Simulation summary

At the r2SCAN-D4/SMD//B3LYP-D4 level, aqueous Si–N cleavage of the Si(NH2)2F-NHSiH3 cluster model of SiN_x with water as the reactant and H3PO4 as the promoter (3 additional explicit H₂O, etchant at 1 mol L⁻¹, associative reaction path) (remark: this method missed its lab check) shows a ΔG(INT6) vs. separated reactants (adduct, 25 °C) of -48.2 kJ/mol, a Gibbs energy of the seventh transition state relative to the separated reactants (2 H transfers, 25 °C) of -45.8 kJ/mol, a Gibbs free energy change ΔG from the free reactants to the 7th intermediate (adduct) at 25 °C of -84.9 kJ/mol, a Gibbs energy of the eighth transition state relative to the separated reactants (Si-N breaks, 25 °C) of -50.9 kJ/mol and a Gibbs energy ΔG of the post-reactive complex relative to the reactants at infinite separation (25 °C) of -100.3 kJ/mol.
According to ωB97M-V/SMD//B3LYP-D4, aqueous Si–N cleavage of the Si(NH2)2F-NHSiH3 cluster model of SiN_x with water as the reactant and HF as the promoter (3 additional explicit H₂O, etchant at 1 mol L⁻¹, associative reaction path) (remark: this method missed its lab check) has a ΔG(INT6) vs. separated reactants (adduct, 25 °C) of -58.0 kJ/mol, a Gibbs energy of the seventh transition state relative to the separated reactants (Si-N breaks, 25 °C) of -44.1 kJ/mol and a Gibbs energy ΔG of the post-reactive complex relative to the reactants at infinite separation (25 °C) of -77.0 kJ/mol.